Q: What does HSE06 on r2SCAN geometries give for an O atom (bonded to 1 Ga and 3 Zn; 3.62 Å from the defect) at interstitial H (charge -1; as H on metal; nearest metals Ga at 1.5 Å, Ga at 2.3 Å, Zn at 2.5 Å, Zn at 3.0 Å and Ga at 3.1 Å) in amorphous In-Ga-Zn oxide (In:Ga:Zn = 1:1:4) (remark: such values missed their lab check; a learned potential made the glass; usually not the lowest form at this charge)?
A: The ¹⁷O quadrupole coupling constant (C_Q) is -2.99 MHz.

Task: estimate the r²SCAN result for an O atom (bonded to 3 In and 1 Zn at 2.04 to 2.41 Å) in amorphous oxide with a metal composition of In:Ga:Zn = 3:1:2 (non-defective cell, melt-quench realization 4) (remark: such values missed their lab check; a learned potential made the glass).
Answer: ¹⁷O quadrupole coupling constant (C_Q) 3.22 MHz and asymmetry η_Q of the quadrupole coupling tensor 0.57